DFT results

monoclinic CuC2N4H3 (P21/c); r2SCAN+rVV10; degree of elongation of the equilibrium particle shape: 1.04; Wulff shape flatness: 2.27; proportion of the equilibrium particle surface occupied by the dominant facet type: 32 %; mean surface energy of the equilibrium morphology: 0.35 J m⁻²; nanoparticle formation energy (size 5 nm): -0.002 eV per atom; sphericity of the equilibrium crystal shape: 0.82
rhombohedral Bi3InTe6 (R3m); r2SCAN+rVV10; degree of elongation of the equilibrium particle shape: 1
orthorhombic Ti3CAs (Cmcm); r2SCAN; formation energy from the elements: -1.0 eV per atom
rhombohedral BiInS2 (R-3m); HSE06; formation energy from the elements: -0.3 eV per atom
NaTlBi (C2/m); r2SCAN+rVV10; calculated density: 8.15 g/cm3; energy relative to competing phases: 20 meV/atom; E_coh per atom: 2.25 eV per atom; density of states at the Fermi level: 0.12 per eV per atom
orthorhombic Y3AgN (Imma); r2SCAN; formation energy from the elements: -0.9 eV per atom
rhombohedral Al6C3N2 (R-3m); HSE06; calculated VBM–CBM gap: 2.5 eV
MgV5O10 (P-1), neutral O vacancy; r2SCAN; ΔM_tot per vacancy: 2 Bohr magnetons
tetragonal K2Ga3 (I4/mmm); r2SCAN+rVV10; total magnetic moment per atom: 0.0 μB per atom
monoclinic In8Ga16Al6SnSiO48 (C2), spin-paired calculation; r2SCANh; calculated density: 5.80 g/cm3
monoclinic lead cobalt tungstate (C2/m); r2SCAN+U; calculated VBM–CBM gap: 2.3 eV
tetragonal CdGaBO4 (I-4); r2SCAN; formation energy from the elements: -2.1 eV per atom